Simulation summary

Calculations on a free-standing 1.3 nm thick (0001) film of TaN (P-6m2) (9 atomic layers, both faces Ta-terminated, with 6.7 O atoms/nm² adsorbed in an ordered layer on the top face, 300 K, current along [1-100]) with PBEsol on rescaled r2SCAN geometries (remark: not checked against measurements; a slightly lower magnetic state may exist) yield a ballistic conductance per unit width for a Fermi level shift of -0.2 eV of 8.43 G₀/nm, a ballistic conductance per unit width for a Fermi level shift of -0.1 eV of 8.18 G₀/nm, a ballistic conductance per unit width for a Fermi level shift of +0.1 eV of 6.44 G₀/nm and a ballistic conductance per unit width for a Fermi level shift of +0.2 eV of 5.38 G₀/nm.
Calculations on a freestanding 0.51-nm-thick (100)-oriented thin film of ScAl (Pm-3m, #221) (3-atomic-layer slab, Al termination on both surfaces, 300 K, current ∥ [011]) with RPBE on rescaled r2SCAN geometries (remark: not checked against measurements) yield a Sharvin conductance per unit width of 5.43 G₀/nm, a conductance per unit cross-section in the ballistic limit of 0.822 ×10¹⁵ S/m², a per-area ballistic conductance ratio (G/A)/(G/A)_bulk of 2.12 and a conductivity ratio σ/σ_bulk assuming equal, constant relaxation times of 2.37.
Calculations on a free-standing 1.22 nm thick (112) film of Pt2Si (I4/mmm) (6 atomic layers, 300 K, current along [1-10]) with PBEsol + non-self-consistent spin-orbit coupling on rescaled r2SCAN geometries (remark: not checked against measurements) yield a Sharvin conductance per unit width of 5.82 G₀/nm, a conductance per unit cross-section in the ballistic limit of 0.370 ×10¹⁵ S/m², a per-area ballistic conductance ratio (G/A)/(G/A)_bulk of 0.719 and a conductivity ratio σ/σ_bulk assuming equal, constant relaxation times of 0.360.
With RPBE on rescaled r2SCAN geometries, we obtain for a free-standing 1.26 nm thick (101) film of Ru2Al3 (I4/mmm) (21 atomic layers, both faces Al-terminated and cut 0.58 Å above the next Al layer, 300 K, current along [010]) (remark: not checked against measurements) a Sharvin conductance per unit width of 8.34 G₀/nm, a conductance per unit cross-section in the ballistic limit of 0.505 ×10¹⁵ S/m², a per-area ballistic conductance ratio (G/A)/(G/A)_bulk of 1.06 and a conductivity ratio σ/σ_bulk assuming equal, constant relaxation times of 0.772.
With RPBE on rescaled r2SCAN geometries, we obtain for a freestanding 1.88-nm-thick (110)-oriented thin film of platinum dialuminide (PtAl2) (Fm-3m, #225) (conduction along [001] at 300 K, 9 atomic planes thick) (remark: not checked against measurements) a Sharvin conductance per unit width of 17.8 G₀/nm, a conductance per unit cross-section in the ballistic limit of 0.724 ×10¹⁵ S/m², a per-area ballistic conductance ratio (G/A)/(G/A)_bulk of 0.805 and a conductivity ratio σ/σ_bulk assuming equal, constant relaxation times of 0.590.
Calculations on a freestanding 2.96-nm-thick (101)-oriented thin film of Al3Hf (I4/mmm, #139) (tI8 D0₂₂ lattice, 33-layer slab cut 0.90 Å above the next Al layer, Al termination top and bottom, at 300 K, current parallel to [010]) with PBEsol on rescaled r2SCAN geometries (remark: not checked against measurements; partly reconstructed from the ideal cut) yield a Sharvin conductance per unit width of 15.9 G₀/nm, a conductance per unit cross-section in the ballistic limit of 0.417 ×10¹⁵ S/m², a per-area ballistic conductance ratio (G/A)/(G/A)_bulk of 0.800 and a conductivity ratio σ/σ_bulk assuming equal, constant relaxation times of 0.676.
Calculations on a freestanding 1.7-nm-thick (10-10)-oriented thin film of cobalt (Co) (P6_3/mmc, #194) (16 atomic layers, both surfaces Co-terminated and cleaved 0.71 Å above the next layer, T = 300 K, transport along [0001]) with r2SCAN on rescaled PBEsol geometries (remark: not checked against measurements) yield a Sharvin conductance per unit width of 22.8 G₀/nm, a conductance per unit cross-section in the ballistic limit of 1.03 ×10¹⁵ S/m², a per-area ballistic conductance ratio (G/A)/(G/A)_bulk of 0.755, a conductivity ratio σ/σ_bulk assuming equal, constant relaxation times of 0.732 and a relative contribution of the majority spin channel to the total ballistic conductance of 43 %.
With RPBE on rescaled r2SCAN geometries, we obtain for a freestanding 0.85-nm-thick (110)-oriented thin film of OsAl (Pm-3m, #221) (conduction along [001] at 300 K, 4 atomic planes thick) (remark: not checked against measurements) a Sharvin conductance per unit width of 11.6 G₀/nm, a conductance per unit cross-section in the ballistic limit of 1.04 ×10¹⁵ S/m², a per-area ballistic conductance ratio (G/A)/(G/A)_bulk of 0.848 and a conductivity ratio σ/σ_bulk assuming equal, constant relaxation times of 0.652.